Crystal, Symmetry, Method, Result
Rh1 Sc1 Zn1 Zr1, F-43m, DFT-r2SCAN, number of electrons in occupied 3d states per Sc atom 1.9; occupied Sc 3d band centre relative to E_F -2.24 eV; number of electrons in occupied 4d states per Zr atom 3.3; occupied Zr 4d band centre relative to E_F -2.21 eV; number of electrons in occupied 4d states per Rh atom 8.3; occupied Rh 4d band centre relative to E_F -2.96 eV
Mn1 Ru1 Ta1 Zr1, P4mm, DFT-r2SCAN, number of electrons in occupied 4d states per Zr atom 3.0; occupied Zr 4d band centre relative to E_F -2.67 eV; number of electrons in occupied 5d states per Ta atom 3.8; occupied Ta 5d band centre relative to E_F -3.12 eV; number of electrons in occupied 3d states per Mn atom 6.0; occupied Mn 3d band centre relative to E_F -1.77 eV
Al8 Co2 Fe1, Immm, DFT-r2SCAN, number of electrons in occupied 3d states per Fe atom 7.0; occupied Fe 3d band centre relative to E_F -2.24 eV; number of electrons in occupied 3d states per Co atom 8.1; occupied Co 3d band centre relative to E_F -1.98 eV; number of electrons in occupied 3p states per Al atom 2.2; occupied Al 3p band centre relative to E_F -4.47 eV
Am1 Cl6 Cs2 K1, Fm-3m, r2SCAN+rVV10, number of electrons in occupied 5p states per Cs atom 6.0; occupied Cs 5p band centre relative to the VBM -7.89 eV; number of electrons in occupied 3p states per K atom 6.0; occupied K 3p band centre relative to the VBM -12.31 eV; number of electrons in occupied 6d states per Am atom 1.9; number of electrons in occupied 5f states per Am atom 6.3
C2 Hf4 P1 Sn1, P-6m2, DFT-r2SCAN, number of electrons in occupied 5d states per Hf atom 3.0; number of electrons in occupied 5s states per Sn atom 1.4; occupied Sn 5s band centre relative to E_F -7.74 eV; number of electrons in occupied 5p states per Sn atom 2.8; occupied Sn 5p band centre relative to E_F -3.15 eV; number of electrons in occupied 2p states per C atom 3.3
Ba3 Cd1 O6 Pt1, R-3c, DFT-r2SCAN, number of electrons in occupied 5p states per Ba atom 5.9; occupied Ba 5p band centre relative to the VBM -11.45 eV; number of electrons in occupied 4d states per Cd atom 9.9; occupied Cd 4d band centre relative to the VBM -7.36 eV; number of electrons in occupied 5d states per Pt atom 7.7; occupied Pt 5d band centre relative to the VBM -3.58 eV
In1 Mn1 Sc1 Te3, Pnma, r2SCAN+rVV10, number of electrons in occupied 5p states per In atom 1.1; number of electrons in occupied 5s states per Te atom 1.8; occupied Te 5s band centre relative to the VBM -11.11 eV; number of electrons in occupied 5p states per Te atom 4.6; occupied Te 5p band centre relative to the VBM -2.63 eV
C12H10FN3O, P2_1, r2SCAN+rVV10, number of electrons in occupied 2p states per C atom 2.8; occupied C 2p band centre relative to the VBM -5.47 eV; number of electrons in occupied 1s states per H atom 0.7; occupied H 1s band centre relative to the VBM -6.72 eV; number of electrons in occupied 2p states per O atom 4.6; occupied O 2p band centre relative to the VBM -3.57 eV